Within PBEsol, tetragonal WNi5Al4 (P4/mmm) (biaxial ε_∥ = -1.5%, (001) plane) is found to have a density of states within about 0.2 eV of the Fermi level of 0.577 states/eV per atom and a mean in-plane stress, positive in tension of -2.845 GPa.